GdMnTeO6 (space group C2/c) / r²SCAN+U / m* of holes at 27° from the a-axis: 1.4 m₀ / effective hole mass mh parallel to [101]: 4.7 m₀ / mh* along b: 7.2 m₀